First-principles data

Crystal & Space group & System & Theory & Result \\
\hline
monoclinic Si2CGe & Cm & +0.75% biaxial strain parallel to (001) & r2SCAN meta-GGA & distance from Si to its farthest first-shell neighbor 2.327 Å; lattice strain Δd/d_0 of the (001) planes -0.383 % \\
monoclinic Pd5Si2 & C2/c & P = 8 GPa & r2SCAN meta-GGA & distance from Si to its farthest first-shell neighbor 2.651 Å; volumetric change -4.301 % \\
orthorhombic Sr3SiO & Imma & +1% biaxial strain parallel to (100) & HSE06 hybrid DFT & distance from Si to its farthest first-shell neighbor 4.034 Å; lattice strain Δd/d_0 of the (100) planes -0.439 % \\
orthorhombic antiperovskite Ca3SiO & Pnma & P = 4.5 GPa & HSE06 hybrid DFT & distance from Si to its farthest first-shell neighbor 3.472 Å; volumetric change -6.069 % \\
orthorhombic GeSi2O6 & C222 & - & r2SCAN meta-GGA & distance from Si to its farthest first-shell neighbor 1.612 Å \\
Sn3Ge4Si3 & Imm2 & +0.75% biaxial strain in the (001) plane & HSE06 hybrid DFT & distance from Si to its farthest first-shell neighbor 2.588 Å; lattice strain Δd/d_0 of the (001) planes -0.567 % \\
HfTi3Si4 & Pmmm & -2% uniaxial strain along [100] & r2SCAN meta-GGA & distance from Si to its farthest first-shell neighbor 2.943 Å; mean lateral strain ε_lat 0.727 % \\
orthorhombic beryllium silicon nitride & - & -0.5% biaxial strain parallel to (010) & HSE06 hybrid DFT & distance from Si to its farthest first-shell neighbor 1.742 Å; lattice strain Δd/d_0 of the (010) planes 0.220 % \\
HP1-silicon disulfide & - & -2.4% [001] uniaxial strain & HSE06+D3 & distance from Si to its farthest first-shell neighbor 2.132 Å; mean lateral strain ε_lat 0.691 % \\
orthorhombic Si4CSn3 & Pmm2 & +2% biaxial strain parallel to (001) & r2SCAN meta-GGA & distance from Si to its farthest first-shell neighbor 2.567 Å; lattice strain Δd/d_0 of the (001) planes -1.727 % \\
monoclinic indium disilicate & C2/m & +2% [001] uniaxial strain & GGA-PBEsol & distance from Si to its farthest first-shell neighbor 1.649 Å; mean lateral strain ε_lat -0.686 % \\
ZrNbSiGe & Pmmm & -0.5% biaxial strain in the (100) plane & r2SCAN meta-GGA & distance from Si to its farthest first-shell neighbor 2.681 Å; lattice strain Δd/d_0 of the (100) planes 0.430 % \\
orthorhombic Sr2Si3 & Cmcm & -2.4% biaxial strain parallel to (001) & r2SCAN meta-GGA & distance from Si to its farthest first-shell neighbor 2.418 Å; lattice strain Δd/d_0 of the (001) planes 1.940 % \\
orthorhombic Rb2SiSb2 & Ibam & +1% biaxial strain parallel to (010) & HSE06 hybrid DFT & distance from Si to its farthest first-shell neighbor 2.612 Å; lattice strain Δd/d_0 of the (010) planes -0.360 % \\
Zn2SiO4-V & Imma & -3% biaxial strain in the (001) plane & HSE06 hybrid DFT & distance from Si to its farthest first-shell neighbor 1.675 Å; lattice strain Δd/d_0 of the (001) planes 4.299 % \\
Sc2Nb2Fe2SiGe3 & Cm & -1.5% biaxial strain in the (100) plane & r2SCAN meta-GGA & distance from Si to its farthest first-shell neighbor 2.735 Å; lattice strain Δd/d_0 of the (100) planes 1.224 % \\